Relaxed structures from a DFT study of C on O's site in HfZrO4 (Pc)

They can include metastable forms and reference structures, such as a clean host or a free molecule. Learned potentials proposed many of the starting structures, and made any amorphous part.

A periodic cell (CHf24O95Zr24, charge +1, net moment 1 μB), relaxed in HSE06:
144
Lattice="-5.2731 -10.1022 5.0861 -5.25 5.0511 -10.1482 5.2808 -5.0511 -10.1641" pbc="T T T"
Zr -0.095 -1.232 -17.766
O -1.388 -4.874 -16.495
O -1.391 0.085 -16.463
O -0.719 -2.251 -15.936
Hf -2.436 -6.222 -15.233
Hf 0.203 -3.889 -15.219
Hf -2.43 -1.21 -15.203
O -1.193 -4.89 -13.955
O -1.177 0.18 -13.953
O -3.835 -5.256 -13.933
O -3.815 -0.19 -13.937
O -2.018 -7.247 -13.416
O -4.541 -2.889 -13.411
O 0.731 -2.876 -13.429
O -1.902 -2.188 -13.397
O -4.87 -7.982 -13.335
Zr -2.754 -8.96 -12.652
Zr -0.149 -6.235 -12.669
Zr -2.753 -3.861 -12.663
Zr 2.492 -3.867 -12.682
Zr -0.13 -1.192 -12.688
Zr -2.763 1.177 -12.678
Zr -5.39 -6.06 -12.605
O -4.021 -10.27 -11.414
O -1.408 -9.922 -11.425
O -4.029 -5.192 -11.369
O 1.225 -5.237 -11.402
O -1.404 -4.874 -11.399
O -4.022 -0.194 -11.407
O -1.382 0.182 -11.409
O 3.867 -4.871 -11.345
O -3.369 -7.876 -10.903
O -6.03 -7.258 -10.926
O -0.718 -7.262 -10.89
O -3.327 -2.844 -10.864
O 1.933 -2.823 -10.92
O -5.965 -2.187 -10.859
O -0.689 -2.195 -10.873
O -3.326 2.171 -10.858
Hf -5.092 -8.929 -10.164
Hf 0.191 -8.929 -10.154
Hf -5.064 1.158 -10.156
Hf -2.45 -11.295 -10.146
Hf 2.822 -6.286 -10.145
Hf -2.423 -6.228 -10.126
Hf 0.242 -3.851 -10.119
Hf -5.051 -3.821 -10.089
Hf -2.425 -1.172 -10.141
O -3.827 -10.273 -8.895
O -1.191 -9.916 -8.906
O -3.78 -5.207 -8.861
O 1.586 -5.163 -8.865
O -6.433 -4.88 -8.874
O -1.115 -4.888 -8.87
O -3.815 -0.193 -8.874
O -6.453 0.19 -8.874
O -1.181 0.187 -8.876
O -1.92 -12.285 -8.361
O -4.549 -7.899 -8.379
O 0.738 -7.894 -8.376
O -4.543 2.161 -8.354
O -7.181 -7.227 -8.326
O -1.9 -7.228 -8.345
O 3.346 -7.189 -8.339
O -4.543 -2.862 -8.309
O 0.746 -2.821 -8.343
O -7.169 -2.188 -8.347
O -1.907 -2.186 -8.344
Zr -0.136 -11.275 -7.64
Zr -2.789 -8.899 -7.638
Zr 2.501 -8.913 -7.612
Zr -5.398 -6.236 -7.584
Zr -0.12 -6.24 -7.585
Zr -8.023 -3.876 -7.615
Zr -2.758 -3.858 -7.578
Zr -5.411 -1.168 -7.593
Zr -0.146 -1.179 -7.603
Zr -2.773 1.177 -7.603
Zr 2.46 -3.844 -7.446
O -4.027 -10.269 -6.356
O -1.395 -9.871 -6.368
O -9.264 -5.307 -6.377
O 1.237 -10.276 -6.341
O -4.039 -5.231 -6.321
O 1.211 -5.244 -6.293
O -6.666 -4.86 -6.325
O -1.41 -4.874 -6.322
O -4.032 -0.188 -6.326
O -1.404 0.188 -6.317
O -0.71 -12.245 -5.882
O -3.361 -7.899 -5.82
O 1.901 -7.913 -5.813
O -5.986 -7.241 -5.787
O -0.717 -7.242 -5.797
O -8.607 -2.853 -5.803
O -3.352 -2.859 -5.78
O -5.986 -2.186 -5.777
O -0.723 -2.201 -5.799
O -3.357 2.194 -5.807
O 1.89 -2.842 -5.718
Hf 0.198 -13.972 -5.229
Hf -2.448 -11.224 -5.17
Hf -5.085 -8.925 -5.074
Hf 0.184 -8.919 -5.081
Hf -7.727 -6.226 -5.066
Hf -2.46 -6.232 -5.068
Hf -5.091 -3.872 -5.06
Hf -2.453 -1.178 -5.059
Hf 0.152 -3.883 -5.038
O -3.803 -10.287 -3.823
O -1.216 -9.915 -3.812
O -9.136 -5.157 -3.819
O -3.837 -5.234 -3.798
O -6.473 -4.879 -3.797
O -1.206 -4.883 -3.794
O -3.827 -0.189 -3.784
O -1.194 0.173 -3.773
C -0.985 -13.52 -3.457
O -1.826 -12.326 -3.404
O -4.566 -7.924 -3.273
O -1.927 -7.235 -3.267
O -1.939 -2.198 -3.274
O -7.213 -7.217 -3.245
O -4.594 -2.876 -3.245
O 0.701 -2.887 -3.247
Zr -2.811 -8.902 -2.537
Zr -5.425 -6.241 -2.527
Zr -0.149 -6.243 -2.527
Zr -2.793 -3.881 -2.529
Zr -0.16 -1.223 -2.53
O -4.039 -10.285 -1.262
O -1.406 -9.898 -1.258
O -4.059 -5.236 -1.253
O -1.421 -4.888 -1.262
O -0.736 -2.243 -0.764
O -3.361 -7.907 -0.723
O -5.987 -7.242 -0.713
O -3.354 -2.87 -0.725
Hf -2.452 -11.26 0.039
Hf -5.094 -8.929 0.02
Hf -2.459 -6.229 0.008
O -3.83 -10.267 1.258
O -3.826 -5.216 1.275
O -4.558 -7.926 1.822

A periodic cell (CHf24O95Zr24, charge +2), relaxed in HSE06:
144
Lattice="-5.2731 -10.1022 5.0861 -5.25 5.0511 -10.1482 5.2808 -5.0511 -10.1641" pbc="T T T"
Zr -0.127 -1.146 -17.752
O -1.37 -4.858 -16.588
O -1.386 0.189 -16.49
O -0.683 -2.188 -15.971
Hf -2.43 -6.241 -15.283
Hf 0.21 -3.871 -15.253
Hf -2.417 -1.198 -15.233
O -3.823 -5.295 -13.992
O -1.206 -4.857 -14.004
O -1.157 0.169 -13.955
O -3.74 -0.206 -13.943
O -4.49 -2.981 -13.519
O -4.563 -7.943 -13.4
O -1.943 -7.207 -13.444
O 0.719 -2.873 -13.439
O -1.908 -2.207 -13.437
Zr -2.767 -8.893 -12.684
Zr -5.398 -6.236 -12.691
Zr -0.191 -6.173 -12.685
Zr -2.76 -3.924 -12.735
Zr 2.478 -3.869 -12.694
Zr -0.143 -1.206 -12.69
Zr -2.743 1.175 -12.681
Zr -5.117 -1.419 -12.518
O -4.022 -10.28 -11.409
O -1.391 -9.919 -11.418
O -4.02 -5.214 -11.415
O 1.217 -5.23 -11.415
O -1.416 -4.851 -11.385
O 3.865 -4.875 -11.42
O -1.401 0.176 -11.402
O -4.004 -0.111 -11.35
O -3.479 -2.719 -11.054
O -3.347 -7.899 -10.874
O -5.984 -7.234 -10.872
O -0.729 -7.243 -10.896
O 1.905 -2.861 -10.879
O -0.739 -2.213 -10.867
O -3.305 2.247 -10.89
O -6.024 -2.16 -10.792
Hf -2.441 -11.279 -10.155
Hf -5.077 -8.924 -10.146
Hf 0.156 -8.923 -10.137
Hf -2.447 -6.243 -10.123
Hf 2.819 -6.209 -10.144
Hf -5.072 -3.896 -10.125
Hf 0.188 -3.88 -10.123
Hf -2.43 -1.178 -10.131
Hf -4.964 1.294 -10.071
O -6.463 0.158 -9.113
O -3.82 -10.288 -8.89
O -1.201 -9.933 -8.887
O -3.819 -5.198 -8.889
O 1.452 -5.228 -8.878
O -6.474 -4.869 -8.883
O 4.071 -4.868 -8.889
O -1.165 0.17 -8.871
O -1.183 -4.875 -8.799
O -3.788 -0.151 -8.849
O -4.551 -7.917 -8.355
O -7.216 -7.233 -8.354
O 3.375 -7.239 -8.365
O -4.524 -2.855 -8.355
O -1.92 -12.29 -8.35
O 0.695 -7.915 -8.345
O -1.928 -7.242 -8.34
O 0.725 -2.87 -8.339
O -7.215 -2.173 -8.305
O -1.92 -2.204 -8.348
O -4.506 2.209 -8.318
Zr -5.399 -1.162 -7.655
Zr -0.166 -11.311 -7.615
Zr -2.783 -8.947 -7.63
Zr 2.475 -8.895 -7.642
Zr -5.421 -6.255 -7.612
Zr -0.148 -6.264 -7.561
Zr -8.076 -3.901 -7.592
Zr 2.491 -3.87 -7.615
Zr -0.136 -1.203 -7.599
Zr -2.732 1.19 -7.576
Zr -2.764 -3.876 -7.548
O 1.241 -10.312 -6.369
O -1.416 -9.947 -6.353
O -4.05 -5.247 -6.355
O -4.05 -10.291 -6.338
O -9.318 -5.228 -6.332
O 1.233 -5.241 -6.33
O -6.674 -4.866 -6.338
O -4.032 -0.19 -6.342
O -1.387 0.167 -6.331
O -1.412 -4.882 -6.126
O 1.914 -7.915 -5.854
O -5.983 -2.188 -5.853
O -0.721 -12.306 -5.804
O -3.355 -7.932 -5.823
O -0.742 -7.291 -5.814
O -5.967 -7.247 -5.815
O -8.622 -2.872 -5.799
O -3.355 -2.861 -5.777
O 1.891 -2.868 -5.779
O -0.719 -2.211 -5.781
O -3.331 2.183 -5.793
Hf 0.179 -13.974 -5.064
Hf -2.463 -11.29 -5.07
Hf 0.182 -8.983 -5.134
Hf -5.094 -8.941 -5.072
Hf -5.114 -3.877 -5.124
Hf 0.235 -3.873 -5.056
Hf -2.467 -1.164 -5.071
Hf -2.505 -6.333 -5.049
Hf -7.689 -6.202 -5.048
O -3.823 -10.266 -3.809
O -1.202 -9.914 -3.821
O -9.083 -5.225 -3.794
O -3.818 -5.184 -3.824
O -6.444 -4.864 -3.803
O -3.855 -0.163 -3.811
O -1.207 0.205 -3.808
O -1.932 -12.275 -3.257
O -4.48 -7.866 -3.32
O -7.148 -7.242 -3.274
O -1.822 -7.146 -3.26
O -4.674 -2.798 -3.329
O 0.606 -2.955 -3.227
O -1.997 -2.073 -3.227
C -1.123 -4.734 -3.1
Zr -2.765 -8.909 -2.56
Zr -3.026 -3.678 -2.555
Zr -5.405 -6.228 -2.523
Zr -0.184 -1.17 -2.528
O -1.318 -4.812 -1.813
O -4.021 -10.293 -1.278
O -1.391 -9.887 -1.268
O -4.024 -5.219 -1.241
O -3.365 -7.942 -0.753
O -5.982 -7.259 -0.741
O -3.391 -2.839 -0.672
O -0.742 -2.221 -0.732
Hf -2.449 -11.265 -0.012
Hf -5.103 -8.952 -0.003
Hf -2.556 -6.33 0.101
O -3.865 -10.315 1.268
O -3.867 -5.225 1.286
O -4.541 -7.909 1.761

A periodic cell (CHf24O95Zr24), relaxed in HSE06:
144
Lattice="-5.2731 -10.1022 5.0861 -5.25 5.0511 -10.1482 5.2808 -5.0511 -10.1641" pbc="T T T"
Zr -0.129 -1.173 -17.772
O -1.378 -4.855 -16.595
O -1.379 0.18 -16.487
O -0.686 -2.191 -15.967
Hf -2.433 -6.23 -15.279
Hf 0.21 -3.87 -15.258
Hf -2.421 -1.194 -15.236
O -3.814 -5.285 -13.986
O -1.198 -4.859 -14.006
O -1.148 0.169 -13.957
O -3.734 -0.187 -13.941
O -4.491 -2.966 -13.494
O -4.559 -7.945 -13.405
O -1.941 -7.205 -13.439
O 0.721 -2.864 -13.443
O -1.904 -2.196 -13.423
Zr -2.776 -8.902 -12.694
Zr -5.397 -6.25 -12.68
Zr -0.174 -6.194 -12.695
Zr -2.761 -3.905 -12.714
Zr 2.483 -3.87 -12.694
Zr -0.127 -1.191 -12.681
Zr -2.73 1.185 -12.689
O -4.022 -10.282 -11.408
O -1.386 -9.915 -11.421
O -4.023 -5.228 -11.418
O 1.225 -5.238 -11.418
O -1.4 -4.863 -11.397
O 3.859 -4.848 -11.412
O -3.974 -0.172 -11.393
O -1.374 0.186 -11.405
O -3.332 -7.902 -10.872
O -5.959 -7.24 -10.863
O -0.708 -7.244 -10.891
O 1.908 -2.864 -10.88
O -3.386 -2.815 -10.948
O -0.714 -2.206 -10.865
O -3.289 2.207 -10.871
O -5.974 -2.125 -10.817
Hf 0.183 -8.929 -10.151
Hf 2.818 -6.222 -10.154
Hf -4.994 1.241 -10.179
Hf -2.443 -11.269 -10.145
Hf -5.063 -8.925 -10.137
Hf -2.437 -6.237 -10.128
Hf -5.064 -3.873 -10.136
Hf 0.193 -3.884 -10.122
Hf -2.427 -1.179 -10.148
O -6.476 0.184 -9.124
O -3.807 -10.268 -8.872
O -1.191 -9.921 -8.887
O -3.812 -5.204 -8.893
O 1.445 -5.233 -8.875
O -6.45 -4.853 -8.871
O 4.07 -4.876 -8.886
O -3.82 -0.171 -8.884
O -1.191 0.172 -8.874
O -1.185 -4.872 -8.819
O -7.221 -2.149 -8.355
O -4.545 2.177 -8.358
O -1.933 -12.279 -8.339
O -4.538 -7.91 -8.334
O 0.692 -7.92 -8.345
O -7.156 -7.226 -8.339
O -1.92 -7.23 -8.335
O 3.349 -7.229 -8.348
O -4.544 -2.86 -8.335
O 0.708 -2.877 -8.33
O -1.934 -2.193 -8.327
Zr 2.466 -8.902 -7.657
Zr -5.419 -1.156 -7.682
Zr -0.165 -11.298 -7.622
Zr -2.781 -8.901 -7.573
Zr -5.4 -6.23 -7.6
Zr -8.063 -3.865 -7.608
Zr 2.473 -3.87 -7.579
Zr -0.161 -1.206 -7.59
Zr -2.769 1.175 -7.607
Zr -0.15 -6.246 -7.547
Zr -2.772 -3.884 -7.547
O 1.238 -10.305 -6.372
O -4.061 -5.201 -6.359
O -4.045 -0.19 -6.356
O -4.035 -10.285 -6.326
O -1.405 -9.937 -6.341
O -9.309 -5.227 -6.329
O 1.229 -5.249 -6.31
O -6.688 -4.863 -6.34
O -1.408 0.183 -6.332
O -1.409 -4.877 -6.19
O -6.001 -2.183 -5.87
O -0.719 -12.3 -5.8
O 1.924 -7.925 -5.842
O -0.717 -7.277 -5.783
O -5.967 -7.224 -5.781
O -8.622 -2.865 -5.789
O 1.935 -2.864 -5.771
O -0.725 -2.192 -5.758
O -3.339 2.194 -5.806
O -3.341 -7.91 -5.748
O -3.357 -2.865 -5.749
Hf 0.167 -13.984 -5.073
Hf -2.454 -11.295 -5.065
Hf 0.184 -8.977 -5.109
Hf -5.073 -8.914 -5.056
Hf -7.716 -6.201 -5.062
Hf -5.141 -3.876 -5.126
Hf -2.46 -1.17 -5.059
Hf 0.174 -3.882 -4.97
Hf -2.413 -6.233 -4.897
O -3.843 -10.308 -3.803
O -1.192 -9.963 -3.817
O -3.968 -5.251 -3.835
O -9.109 -5.238 -3.794
O -6.513 -4.843 -3.808
O -3.856 -0.156 -3.816
O -1.206 0.217 -3.809
C -1.206 -4.78 -3.457
O -1.936 -12.295 -3.252
O -7.192 -7.228 -3.26
O -4.664 -2.815 -3.333
O -4.557 -7.934 -3.233
O -1.875 -7.34 -3.214
O 0.761 -2.819 -3.225
O -2.001 -2.051 -3.195
Zr -2.975 -3.777 -2.622
Zr -2.795 -8.98 -2.532
Zr 0.009 -6.374 -2.509
Zr -5.45 -6.239 -2.54
Zr -0.18 -1.175 -2.532
O -1.236 -4.738 -1.891
O -1.398 -9.911 -1.252
O -4.007 -5.242 -1.274
O -4.053 -10.314 -1.249
O -3.35 -7.959 -0.7
O -5.979 -7.236 -0.704
O -3.35 -2.876 -0.686
O -0.707 -2.163 -0.694
Hf -2.452 -11.285 0.019
Hf -5.104 -8.94 0.006
Hf -2.513 -6.286 -0.007
O -3.838 -10.27 1.272
O -3.855 -5.239 1.256
O -4.573 -7.92 1.808

A periodic cell (CHf24O95Zr24, charge +1, net moment 1 μB), relaxed in HSE06:
144
Lattice="-5.2731 -10.1022 5.0861 -5.25 5.0511 -10.1482 5.2808 -5.0511 -10.1641" pbc="T T T"
Zr -0.149 -1.216 -17.769
O -1.415 -4.839 -16.497
O -1.381 0.176 -16.492
O -0.709 -2.219 -15.963
Hf -2.541 -6.168 -15.317
Hf 0.178 -3.899 -15.204
Hf -2.43 -1.17 -15.231
O -3.792 -5.061 -14
O -1.168 -5.071 -13.956
O -3.805 -0.171 -13.962
O -1.176 0.166 -13.961
C -4.042 -7.65 -13.491
O -2.671 -7.347 -13.517
O -1.885 -2.225 -13.464
O 0.709 -2.899 -13.408
O -4.555 -2.814 -13.41
Zr -5.448 -6.12 -12.681
Zr 2.518 -3.856 -12.676
Zr -2.764 -3.845 -12.657
Zr -0.13 -1.183 -12.692
Zr -2.768 1.179 -12.689
Zr -2.75 -9.205 -12.611
Zr -0.022 -6.173 -12.607
O -4.033 -10.356 -11.394
O -4.021 -5.234 -11.41
O 1.258 -5.202 -11.387
O -1.378 -4.875 -11.414
O 3.875 -4.875 -11.417
O -4.033 -0.179 -11.405
O -1.396 0.177 -11.42
O -1.349 -10.006 -11.331
O -0.761 -7.293 -10.984
O -5.963 -7.234 -10.897
O -3.34 -2.852 -10.866
O 1.925 -2.842 -10.881
O -5.969 -2.172 -10.862
O -0.715 -2.19 -10.885
O -3.342 2.186 -10.877
O -3.31 -7.988 -10.803
Hf -2.451 -6.257 -10.152
Hf -2.437 -11.341 -10.097
Hf -5.065 -8.91 -10.142
Hf 0.183 -8.932 -10.145
Hf 2.841 -6.223 -10.149
Hf -5.073 -3.856 -10.13
Hf 0.191 -3.834 -10.12
Hf -2.444 -1.165 -10.139
Hf -5.076 1.169 -10.137
O -3.819 -10.299 -8.872
O -1.176 -9.938 -8.854
O -3.81 -5.228 -8.883
O 1.474 -5.208 -8.882
O -6.438 -4.881 -8.871
O -1.172 -4.883 -8.89
O 4.116 -4.837 -8.879
O -3.819 -0.189 -8.865
O -6.452 0.178 -8.873
O -1.188 0.183 -8.886
O 0.718 -7.891 -8.386
O -1.903 -7.238 -8.358
O 3.351 -7.222 -8.372
O -1.904 -2.195 -8.353
O -1.911 -12.293 -8.333
O -4.555 -7.928 -8.334
O -7.179 -7.239 -8.342
O -4.559 -2.868 -8.324
O 0.747 -2.848 -8.344
O -7.182 -2.181 -8.35
O -4.559 2.154 -8.325
Zr -0.133 -11.303 -7.605
Zr -2.77 -8.919 -7.61
Zr 2.478 -8.894 -7.633
Zr -5.404 -6.24 -7.599
Zr -0.139 -6.217 -7.607
Zr -8.043 -3.871 -7.621
Zr -2.78 -3.868 -7.607
Zr 2.508 -3.857 -7.606
Zr -5.427 -1.188 -7.587
Zr -0.149 -1.173 -7.606
Zr -2.788 1.181 -7.59
O 1.211 -10.254 -6.356
O -4.03 -10.29 -6.337
O -1.401 -9.915 -6.325
O -9.305 -5.235 -6.337
O -4.043 -5.233 -6.334
O 1.232 -5.212 -6.345
O -6.679 -4.875 -6.321
O -1.411 -4.85 -6.342
O -4.065 -0.198 -6.307
O -1.418 0.162 -6.34
O 1.891 -7.868 -5.852
O -8.663 -2.83 -5.906
O -0.733 -12.322 -5.843
O -3.346 -7.905 -5.803
O -5.981 -7.256 -5.791
O -0.728 -7.206 -5.807
O -3.377 -2.852 -5.792
O 1.927 -2.846 -5.811
O -6.062 -2.197 -5.768
O -0.72 -2.193 -5.795
O -3.361 2.154 -5.763
Hf 0.206 -13.992 -5.108
Hf -2.437 -11.271 -5.079
Hf -5.074 -8.941 -5.08
Hf 0.175 -8.866 -5.071
Hf -7.706 -6.26 -5.077
Hf -2.464 -6.21 -5.073
Hf -5.108 -3.866 -5.083
Hf 0.184 -3.869 -5.077
Hf -2.454 -1.182 -5.068
O -3.821 -10.289 -3.805
O -1.22 -9.867 -3.808
O -9.125 -5.312 -3.811
O -3.846 -5.205 -3.802
O -6.47 -4.881 -3.773
O -1.206 -4.853 -3.813
O -3.793 -0.169 -3.773
O -1.183 0.168 -3.802
O -1.818 -12.303 -3.296
O -4.564 -7.929 -3.281
O -1.947 -7.202 -3.264
O 0.702 -2.872 -3.271
O -4.686 -2.845 -3.275
O -1.959 -2.181 -3.256
O -7.204 -7.222 -3.235
Zr -2.8 -8.893 -2.534
Zr -5.395 -6.272 -2.504
Zr -0.167 -6.208 -2.531
Zr -2.807 -3.867 -2.528
Zr -0.156 -1.2 -2.534
O -4.04 -10.285 -1.262
O -4.046 -5.22 -1.252
O -1.434 -4.842 -1.258
O -1.422 -9.87 -1.236
O -3.396 -2.807 -0.757
O -3.371 -7.887 -0.745
O -6.002 -7.301 -0.727
O -0.721 -2.195 -0.714
Hf -2.447 -11.279 0.012
Hf -5.084 -8.949 0.009
Hf -2.456 -6.227 0.006
O -3.827 -10.291 1.27
O -3.828 -5.211 1.27
O -4.562 -7.916 1.768

A periodic cell (CHf24O95Zr24, charge -1, net moment 1 μB), relaxed in HSE06:
144
Lattice="-5.2731 -10.1022 5.0861 -5.25 5.0511 -10.1482 5.2808 -5.0511 -10.1641" pbc="T T T"
Zr -0.12 -1.163 -17.795
O -1.406 -4.874 -16.488
O -1.376 0.195 -16.516
O -0.699 -2.19 -15.963
Hf -2.451 -6.235 -15.211
Hf 0.192 -3.869 -15.234
Hf -2.422 -1.162 -15.242
O -3.81 -5.199 -13.956
O -1.18 -4.87 -13.962
O -3.811 -0.178 -13.967
O -1.178 0.194 -13.987
O -1.92 -7.23 -13.418
O -4.552 -2.866 -13.409
O 0.711 -2.871 -13.427
O -1.916 -2.17 -13.432
C -4.585 -7.961 -13.335
Zr -2.78 -8.953 -12.695
Zr -5.423 -6.17 -12.662
Zr -0.147 -6.237 -12.688
Zr -2.768 -3.856 -12.676
Zr 2.49 -3.865 -12.693
Zr -0.14 -1.17 -12.711
Zr -2.772 1.185 -12.693
O 3.84 -4.904 -11.454
O -4.004 -10.327 -11.411
O -1.356 -9.946 -11.393
O -4.019 -5.222 -11.389
O 1.221 -5.231 -11.423
O -1.4 -4.866 -11.415
O -4.03 -0.184 -11.417
O -1.396 0.184 -11.43
O -0.689 -7.234 -10.869
O 1.916 -2.859 -10.879
O -3.344 -2.849 -10.871
O -5.967 -2.181 -10.863
O -0.713 -2.191 -10.89
O -3.335 2.173 -10.866
O -5.967 -7.192 -10.79
O -3.259 -7.971 -10.739
Hf -2.441 -11.28 -10.154
Hf -5.049 -8.899 -10.19
Hf 0.188 -8.934 -10.158
Hf 2.817 -6.226 -10.164
Hf 0.181 -3.872 -10.159
Hf -2.442 -1.17 -10.155
Hf -2.438 -6.235 -10.135
Hf -5.08 -3.868 -10.134
Hf -5.076 1.174 -10.14
O -3.829 -10.29 -8.885
O -1.191 -9.922 -8.88
O -3.821 -5.229 -8.872
O 1.443 -5.227 -8.896
O -6.455 -4.868 -8.868
O -1.188 -4.874 -8.885
O 4.064 -4.858 -8.919
O -3.825 -0.189 -8.883
O -6.458 0.177 -8.875
O -1.194 0.175 -8.898
O -1.925 -12.288 -8.359
O 3.346 -7.227 -8.358
O -1.928 -2.184 -8.351
O -4.567 -7.934 -8.32
O 0.71 -7.92 -8.347
O -7.21 -7.21 -8.304
O -1.917 -7.214 -8.306
O -4.558 -2.873 -8.33
O 0.691 -2.88 -8.346
O -7.185 -2.183 -8.345
O -4.57 2.153 -8.32
Zr -0.155 -11.29 -7.611
Zr -2.787 -8.918 -7.623
Zr 2.484 -8.911 -7.613
Zr -5.412 -6.241 -7.606
Zr -0.14 -6.231 -7.609
Zr -8.044 -3.877 -7.614
Zr -2.78 -3.868 -7.604
Zr 2.493 -3.849 -7.631
Zr -5.423 -1.185 -7.597
Zr -0.153 -1.185 -7.62
Zr -2.789 1.186 -7.608
O -9.279 -5.251 -6.355
O -4.038 -10.287 -6.342
O 1.215 -10.283 -6.338
O -1.408 -9.912 -6.345
O -4.037 -5.239 -6.331
O 1.235 -5.225 -6.347
O -6.663 -4.859 -6.331
O -1.404 -4.863 -6.336
O -4.051 -0.189 -6.331
O -1.418 0.17 -6.348
O -0.755 -12.313 -5.854
O -3.339 -7.915 -5.791
O 1.917 -7.898 -5.81
O -5.97 -7.247 -5.798
O -0.704 -7.228 -5.785
O -3.351 -2.86 -5.797
O 1.922 -2.858 -5.8
O -8.615 -2.847 -5.828
O -5.986 -2.192 -5.785
O -0.717 -2.195 -5.804
O -3.343 2.176 -5.788
Hf 0.204 -13.958 -5.096
Hf -2.454 -11.273 -5.074
Hf -5.082 -8.93 -5.075
Hf 0.179 -8.918 -5.077
Hf -7.711 -6.239 -5.079
Hf -2.45 -6.229 -5.071
Hf -5.087 -3.879 -5.069
Hf 0.185 -3.872 -5.079
Hf -2.455 -1.176 -5.073
O -3.851 -10.28 -3.816
O -1.23 -9.88 -3.829
O -9.099 -5.341 -3.819
O -3.826 -5.226 -3.806
O -6.457 -4.893 -3.81
O -1.193 -4.869 -3.81
O -3.828 -0.179 -3.803
O -1.197 0.175 -3.82
O -4.561 -7.921 -3.274
O -7.186 -7.249 -3.262
O -1.937 -7.215 -3.253
O -4.567 -2.873 -3.262
O 0.7 -2.872 -3.272
O -1.931 -2.186 -3.274
O -1.998 -12.23 -3.24
Zr -2.801 -8.914 -2.538
Zr -5.421 -6.239 -2.523
Zr -0.156 -6.232 -2.534
Zr -2.788 -3.868 -2.531
Zr -0.159 -1.183 -2.534
O -4.06 -10.282 -1.268
O -4.035 -5.238 -1.259
O -1.412 -4.863 -1.259
O -1.452 -9.873 -1.228
O -3.367 -7.898 -0.727
O -5.996 -7.266 -0.73
O -3.354 -2.861 -0.725
O -0.717 -2.197 -0.721
Hf -2.463 -11.275 0.012
Hf -5.095 -8.929 0.003
Hf -2.459 -6.228 0.004
O -3.844 -10.276 1.26
O -3.835 -5.223 1.272
O -4.569 -7.919 1.799
